According to r2SCAN, indium substituting for cadmium in zinc-blende cadmium(II) telluride in #216 (defect charge of +1) has a Te Bader charge averaged over 4 atoms located 2.8 Å from the center of the defect of -0.59 e and a Cd Bader charge averaged over 11 atoms located 4.7 Å from the center of the defect of 0.60 e. According to rev-vdW-DF2//r2SCAN+rVV10, the ligand transfer F* + Si(CH3)4 → CH3* + SiF(CH3)3, which hands CH3 to a top Pb atom (originally bonded to 7 F) on (111)-oriented β-PbF2 surface (A = 1.35 nm² per surface cell) (remark: r2SCAN+rVV10 missed its lab check on barriers; a lower path may exist; a surface atom is also pulled from its site) has an intrinsic activation energy (relative to the adsorbed reactant) of 1.88 eV, an apparent activation barrier relative to the separated reactants of 1.62 eV and a max_(i<j) (Ej − Ei) along the reaction path, including desorption of 1.88 eV. At the LAK on r2SCAN geometries level, a Ga atom (bonded to 4 O at 1.81 to 1.84 Å) in amorphous InGaO_x (In/Ga = 1/5) (quenched sample no. 5, free of defects) (remark: such values missed their lab check; a learned potential made the glass) shows a C_Q(⁷¹Ga) of 10.6 MHz. At the binary-encounter-Bethe (BEB) theory on G0W0 levels//ωB97X-D3(BJ) level, gaseous BMe2(NMe2) (name: (dimethylamino)dimethylborane) (remark: not checked against measurements) shows a σ_ion (total, electron impact, 10 eV) of 0.0890 Å², a σ_ion (total, electron impact, 12 eV) of 0.493 Å², a σ_ion (total, electron impact, 15 eV) of 1.99 Å², a σ_ion (total, electron impact, 20 eV) of 5.89 Å², a σ_ion (total, electron impact, 30 eV) of 11.5 Å² and a σ_ion (total, electron impact, 50 eV) of 16.1 Å².